Computed values

Q: What does DFT-LDA give for hexagonal Rh3CuPd2 in P-62m, No. 189?
A: The average DOS within approximately ±0.4 eV of the Fermi level is 1.720 states/eV per atom, the spin polarisation near the Fermi level is -4.54 % and the maximum atom-resolved spin moment is 0.263 μB.

Q: What does GGA-PBEsol give for a slab model of the (001) surface of palladium (Pd) (ca. 10 Å thick, outermost palladium exchanged for iridium)?
A: The workfunction is 5.80 eV.

Q: What does r2SCANh give for rhombohedral ordered Ge0.2Si0.8 in R-3m, No. 166?
A: The calculated largest energy gap near the Fermi level is 1.207 eV and the calculated HOMO-LUMO energy gap ΔEHL is 1.207 eV.
Experiment gives Ge0.2Si0.8 (alloy, amorphous) an optical gap of 1.62 eV (film, hydrogenated (a-Si1-xGex:H), glow discharge).

Q: What does DFT-LDA give for Ta4NbVC4 in C2/m (remark: doubtful: it includes the strain energy of another functional's geometry)?
A: The heat of formation is -0.64 eV/atom.

Task: estimate the r²SCAN result for Cu5Ag3 in I4/mmm.
Answer: heat of formation 0.13 eV/atom

Task: estimate the GGA-PBEsol result for monoclinic In2GaPAs2 in Cm, No. 8.
Answer: a-axis lattice constant 13.74 Å, unit-cell parameter b 4.146 Å, cell parameter along the c axis 5.885 Å, crystal density 5.258 g/cm3, average nearest-neighbor distance 2.456 Å and mean Ga–neighbor distance (4 nearest neighbors) 2.442 Å

Q: What does GGA-PBEsol give for a neutral Sn vacancy defect (site 1 of 2) in hexagonal tin carbide (SnC) in P6_3mc, No. 186 (32-atom simulation cell, +0.8% equibiaxial strain parallel to (0001)) (remark: doubtful)?
A: The M_tot per cell is 0.111 μB and the maximum atom-resolved spin moment is 0.403 μB.

Task: estimate the HSE result for trigonal GaAl2As2Sb in P3m1, No. 156.
Answer: calculated band-gap energy 0.69 eV

Q: What does optB88-vdW give for NbW3Se8 in P-6m2?
A: The average DOS within approximately ±0.4 eV of the Fermi level is 0.240 states/eV per atom.

Q: What does r²SCAN give for P at the C position in tetragonal Ti3C2F in P-4m2, No. 115 (on 1 of 8 sublattice sites)?
A: The average DOS within approximately ±0.4 eV of the Fermi level is 0.620 states/eV per atom.

Task: estimate the GGA-PBEsol result for Sc at the Zr position (next to 6 Ge and 4 Si) in monoclinic ordered Zr0.5Ti0.5SiGe in P2, No. 3 (on 1 of 4 sublattice sites).
Answer: ΔE_sub 0.41 eV

Task: estimate the GGA-PBEsol result for Mn at the Fe position in cubic ScTaFe2 in Fm-3m, No. 225 (on 1 of 16 sublattice sites).
Answer: a-axis lattice constant 6.058 Å, average distance from the dopant site to its 8 nearest neighbors 2.618 Å and lattice volume change on a per-atom basis 0.106 %

Q: What does PBE+D3(BJ) give for a sheet of α-SnO in P4/nmm (1 layer)?
A: The cleavage energy Ecl is 0.55 J/m².

Q: What does WC give for a neutral Ge vacancy (site 3 of 4) in SiGe in Cm (under -2% of biaxial strain in the (11-20) plane ({110} on the underlying cubic axes), 32-atom cell, Ge-rich) (remark: doubtful: it includes the strain energy of another functional's geometry)?
A: The ΔEf is 1.90 eV.

Q: What does GGA-PBE give for Br at the Te position in a sheet of gallium telluride (GaTe) (on 1 of 18 sublattice sites)?
A: The a-axis lattice constant is 4.147 Å, the thickness t measured between outermost atomic centres is 5.067 Å, the average distance from the dopant site to its 3 nearest neighbors is 2.727 Å and the ΔA_atom/A_atom is 0.617 %.

Task: estimate the GGA-PBE result for a neutral O self-interstitial in trigonal Ag2VAlO4 in P-3m1, No. 164 (32-atom cell, μi = μi(pure element)).
Answer: ΔEf -0.01 eV

Task: estimate the WC result for monoclinic TiPdSi2(010) surface in P2_1/m, No. 11 (5.3 Å thick).
Answer: surface energy per unit area 1.65 J/m²

Q: What does r²SCAN give for monoclinic ordered CuHf0.5Zr1.5 in Cm, No. 8?
A: The average DOS within approximately ±0.4 eV of the Fermi level is 0.923 states/eV per atom.

Q: What does GGA-PBEsol give for monoclinic ordered In0.5Al0.5P0.25As0.75(010) surface in Cm, No. 8 (4.1 Å thick)?
A: The average nearest-neighbor distance is 2.414 Å, the separation of the film's two opposite outermost atomic planes is 2.788 Å and the shortest interatomic contact is 2.298 Å.

Q: What does GGA-PBE give for a slab model of the (100) surface of TaWGe2Si2 (film thickness ~8 Å, plane indexed on the ordered lattice, Sn replacing the outermost Ge atoms)?
A: The calculated band-gap energy is 0.00 eV.

Q: What does GGA-PBEsol give for the (010) surface of CrF2 in P21/c (6.9 Å film)?
A: The maximum atom-resolved spin moment is 3.056 μB.

Task: estimate the DFT-LDA result for Sn at the Co position in orthorhombic KCoO2 in Cmme, No. 67 (on 1 of 8 sublattice sites).
Answer: a-axis lattice constant 5.275 Å, unit-cell parameter b 5.268 Å, cell parameter along the c axis 7.848 Å, d_avg (doped site to nearest atom) 1.907 Å and lattice volume change on a per-atom basis 3.744 %

Task: estimate the HSE06@PBE result for trigonal InAl2P3(11-20) surface in P3m1, No. 156 (7.9 Å thick).
Answer: calculated minimum direct band gap 2.306 eV

Q: What does vdW-DF-C09 give for a neutral Zr vacancy defect in trigonal ordered Zr0.5Ti0.5S2 in P-3m1, No. 164 (supercell size: 24 atoms) (remark: doubtful: the moment doesn't fit the electron count, so bands are partly filled on this k-mesh)?
A: The M_tot per cell is 1.808 μB and the maximum atom-resolved spin moment is 0.284 μB.